Computed values

GGA-PBEsol run on MgCdF4 [Cmmm] finished: longest Cd–X distance (X = first-shell neighbor) = 2.233 Å
r²SCAN run on Cd2Bi2S4IBr [Cm], +1.2% biaxial strain in the (001) plane finished: longest Cd–X distance (X = first-shell neighbor) = 2.972 Å, (001) out-of-plane strain = -1.095 %
GGA-PBE run on CdSnO3 [C2/m], (010) in-plane biaxial strain of -3% finished: longest Cd–X distance (X = first-shell neighbor) = 2.205 Å, (010) out-of-plane strain = 2.102 %
r²SCAN run on MgCd2Se3 [P21], [010] axis strained uniaxially by -1% finished: longest Cd–X distance (X = first-shell neighbor) = 2.661 Å, mean transverse normal strain = 0.351 %
GGA-PBEsol run on CdMnTe2 [Cm], [010] axis strained uniaxially by +1.5% finished: longest Cd–X distance (X = first-shell neighbor) = 2.803 Å, mean transverse normal strain = -0.559 %
GGA-PBE run on ordered Mg0.2Cd0.8Te [Imm2], (010) in-plane biaxial strain of +3.6% finished: longest Cd–X distance (X = first-shell neighbor) = 2.929 Å, (010) out-of-plane strain = -2.794 %
GGA-PBEsol run on PbCd2S3 [Cc], [010] axis strained uniaxially by -1.2% finished: longest Cd–X distance (X = first-shell neighbor) = 2.543 Å, mean transverse normal strain = 0.628 %
GGA-PBE run on Cd4ZnTe5 [Imm2], -3% biaxial strain in the (001) plane finished: longest Cd–X distance (X = first-shell neighbor) = 2.855 Å, (001) out-of-plane strain = 3.655 %
GGA-PBEsol run on Cd3Se2Te [Cmc21], (010) in-plane biaxial strain of +2% finished: longest Cd–X distance (X = first-shell neighbor) = 2.828 Å, (010) out-of-plane strain = -1.724 %
GGA-PBEsol run on Cd2Mn2SeTe3 [Cm], +1.5% biaxial strain in the (001) plane finished: longest Cd–X distance (X = first-shell neighbor) = 2.812 Å, (001) out-of-plane strain = -1.967 %
GGA-PBEsol run on RbYCdN2 [P222], (100) in-plane biaxial strain of -1.2% finished: longest Cd–X distance (X = first-shell neighbor) = 2.364 Å, (100) out-of-plane strain = 0.174 %
PBE+D3(BJ) run on Cd2Hg2Cl3I5 [Pmm2], +1% biaxial strain in the (001) plane finished: longest Cd–X distance (X = first-shell neighbor) = 2.815 Å, (001) out-of-plane strain = -1.934 %
r²SCAN run on Cd3ZnTe2Se2 [Amm2], [001] axis strained uniaxially by -1.2% finished: longest Cd–X distance (X = first-shell neighbor) = 2.808 Å, mean transverse normal strain = 0.480 %
GGA-PBEsol run on Ag5CdSn2 [Pmm2] finished: longest Cd–X distance (X = first-shell neighbor) = 3.148 Å
GGA-PBE run on CdSeO4 [Cmcm], [100] axis strained uniaxially by +1.5% finished: longest Cd–X distance (X = first-shell neighbor) = 2.388 Å, mean transverse normal strain = -0.611 %
GGA-PBEsol run on ordered Cd0.75Zn0.25S [Pm], (001) in-plane biaxial strain of -0.5% finished: longest Cd–X distance (X = first-shell neighbor) = 2.538 Å, (001) out-of-plane strain = 0.424 %
GGA-PBEsol run on Ni4Cd3Ge3 [P2/m], external pressure of 15 GPa finished: longest Cd–X distance (X = first-shell neighbor) = 3.020 Å, ΔV/V = -9.223 %
GGA-PBEsol run on CdZnW2O8 [P2], +0.8% biaxial strain in the (100) plane finished: longest Cd–X distance (X = first-shell neighbor) = 2.338 Å, (100) out-of-plane strain = -0.817 %
GGA-PBEsol run on CdHgZnSe3 [Imm2], -2.25% uniaxial strain along [100] finished: longest Cd–X distance (X = first-shell neighbor) = 2.618 Å, mean transverse normal strain = 0.752 %
GGA-PBEsol run on MgCd2ZnS4 [Pm], (001) in-plane biaxial strain of -1.2% finished: longest Cd–X distance (X = first-shell neighbor) = 2.507 Å, (001) out-of-plane strain = 1.295 %